r2SCAN gives ZrSn(PO₄)₂ (space group C2/m, No. 12) a second-order elastic constant C44 of 46.9 GPa, a second-order elastic constant C55 of 36.3 GPa, a second-order elastic constant C66 of 37.9 GPa, a second-order elastic constant C15 of 24.1 GPa, a second-order elastic constant C25 of 27.7 GPa and a second-order elastic constant C35 of 16.6 GPa. r²SCAN+U gives silver iron fluoride (Ag₂FeF₆) (space group C2/m, No. 12) a distance between the nearest iron and fluorine atoms of 1.90 angstrom and a distance between the nearest silver and fluorine atoms of 2.18 angstrom. r²SCAN + SOC gives Hg₃Te₂IBr (space group C2/m, No. 12) a r2SCAN-calculated gap including spin-orbit effects of 1.37 eV. r²SCAN+U gives SrMn₄Cm₃O₁₂ (space group Pm, No. 6) an enthalpy of formation of -2.81 eV/atom. r²SCAN+rVV10 predicts that rhombohedral SbI3 (space group R-3) has an average Bader charge of Sb of 1.05 e and an average Bader charge of I of -0.35 e. r2SCAN predicts that titanium palladium carbide (Ti₃PdC₂) (space group P6₃/mmc, No. 194) has a zz component of the Pd electric-field-gradient tensor in its principal axis system of 12.6 ×10²¹ V/m², a quadrupole asymmetry parameter for palladium of 0.00, a Pd NQCC (absolute value) of 201 MHz, a highest zero-field quadrupole resonance frequency of the Pd nuclei of 60.3 MHz, a zz component of the C electric-field-gradient tensor in its principal axis system of 0.33 ×10²¹ V/m² and a quadrupole asymmetry parameter for carbon of 0.00. r2SCAN predicts that YRh3Ge2 (space group Imma) has a zz component of the Y electric-field-gradient tensor in its principal axis system of -3.23 ×10²¹ V/m², a quadrupole asymmetry parameter for yttrium of 0.99, a zz component of the Ge electric-field-gradient tensor in its principal axis system of -9.14 ×10²¹ V/m², a quadrupole asymmetry parameter for germanium of 0.75, a Ge NQCC (absolute value) of 43.3 MHz and a highest zero-field quadrupole resonance frequency of the Ge nuclei of 6.88 MHz. r²SCAN+U shifted to the HSE06 gap gives Sr₇CaMn₃Ti₅O₂₄ (space group Cm, No. 8) a computed absorption onset relative to the band gap of 0.44 eV, a direct optical absorption onset E_onset at 10 μm⁻¹ of 2.98 eV, an absorption coefficient at 589 nm from direct transitions of 0.00 per μm and an ideal solar cell efficiency for a 0.5 μm thick absorber with direct absorption only of 10.7 %.